Crystal  Case  Theory  Remark  Result
NbCl5 adsorbed on Si-terminated NbSi2(10-12)  -  RPBE//rev-vdW-DF2  the same calculation in rev-vdW-DF2 missed its lab check  energy of adsorption (negative = exothermic) -0.85 eV; formation energy (reference species: Nb(s), HCl(g), H2(g)) -4.14 eV
RuF4 adsorbate on the Al termination of RuAl(100) with an existing CH3 adlayer (5.6 CH3 nm⁻²)  1.07 nm² cell  RPBE//rev-vdW-DF2  the same calculation in rev-vdW-DF2 missed its lab check on clean surfaces; the layer rearranges into a higher form than its reference, and a lower one may exist  energy of adsorption (negative = exothermic) -5.02 eV; ΔΔE_ads vs. clean surface (positive = weaker binding) 2.12 eV
HCl adsorbed on bare Rh(111)  coverage 1.01 per nm², intact  r2SCAN+rVV10  this method missed its lab check; at best metastable, as a reacted form is lower in r2SCAN+rVV10  adsorption energy, defined as E(adsorbate/surface) − E(surface) − E(free adsorbate) -0.44 eV
Mo(CO)6 on unpassivated C54-TiSi2(001)  coverage 0.64 per nm², intact  r2SCAN+rVV10 in VASP  not checked against measurements; the thin slab distorts; the surface is metastable, as it has a lower form; at best metastable, as a reacted form is lower in r2SCAN+rVV10  adsorption energy, defined as E(adsorbate/surface) − E(surface) − E(free adsorbate) -3.42 eV